DFT results

r2SCAN with half a core hole gives the mean spectrum of 8 random O atoms in amorphous InGaZnO4 of low density (5.24 g/cm³) (defect-free, quenched sample 1, 1 eV broadening, energy scale calibrated to ZnO's measured peak) (remark: such values missed their lab check; a learned potential made the glass) an onset of the O K-edge absorption (where the cross-section reaches 0.25 Mb) of 531.76 eV, a centroid of the O K-edge absorption (over 528 to 548 eV) of 538.88 eV, a peak energy of the O K-edge absorption (1st of 2 peaks) of 534.4 eV and a peak energy of the O K-edge absorption (2nd of 2 peaks) of 536.7 eV.